Q: What does r²SCAN give for ErAsSe [Pnma] (temperature: 300 K)?
A: The median free path of the heat carriers is 17 nm, the median heat-carrier speed is 2.0 km/s and the median heat-carrier lifetime is 9.4 ps.

Q: What does r²SCAN give for Li3NbO4 [Pmn21] (at 300 K)?
A: The median free path of the heat carriers is 52 nm, the median heat-carrier speed is 3.2 km/s and the median heat-carrier lifetime is 16 ps.

Q: What does r2SCAN+rVV10 give for Sr3TeS2 [P-3m1] (temperature: 600 K)?
A: The median free path of the heat carriers is 13 nm, the median heat-carrier speed is 2.1 km/s and the median heat-carrier lifetime is 5.7 ps.

Task: estimate the r²SCAN result for zinc-blende BP [F-43m] (at 300 K).
Answer: median free path of the heat carriers 630 nm, median heat-carrier speed 6.6 km/s and median heat-carrier lifetime 93 ps

Q: What does r²SCAN give for Li2HfF6 [P-31m] (temperature: 300 K)?
A: The median free path of the heat carriers is 9.2 nm, the median heat-carrier speed is 2.4 km/s and the median heat-carrier lifetime is 4.1 ps.

Task: estimate the r²SCAN result for Ca5Sn2P6 [Pbam] (temperature: 300 K).
Answer: median free path of the heat carriers 18 nm, median heat-carrier speed 2.6 km/s and median heat-carrier lifetime 6.0 ps

Q: What does r²SCAN give for marcasite-type RuAs2 [Pnnm] (temperature: 300 K)?
A: The median free path of the heat carriers is 47 nm, the median heat-carrier speed is 2.6 km/s and the median heat-carrier lifetime is 20 ps.

Q: What does r²SCAN give for AlSiP [R3m] (at 600 K)?
A: The median free path of the heat carriers is 75 nm, the median heat-carrier speed is 4.4 km/s and the median heat-carrier lifetime is 18 ps.